DFT results

compound  space group  method  N(E) within ~0.4 eV of E_F [states/eV per atom]
IrBiO4  #15  optB88-vdW  0.569